Simulation summary

Zn3AgAu12 [P4/mmm, #123] / AM05 / DOS within ~0.4 eV of E_F 0.281 states/eV per atom
Mo2Si [I4/mcm], Cr substituting for Mo, 1 in 16 / HSE06 / DOS within ~0.4 eV of E_F 0.562 states/eV per atom